Computed values

Formula, Symmetry, Theory, Largest local moment [μ_B], Js [T]
Co5O8, Cmc21, r2SCAN+U, 2.42, 0.00